| Crystal | Space group | Functional | Calculated widest gap near the Fermi level [eV] | Calculated gap between filled and empty levels [eV] |
|---|---|---|---|---|
| hexagonal MoSeTe | P-6m2 | DFT (PBE) | 0.502 | 0.502 |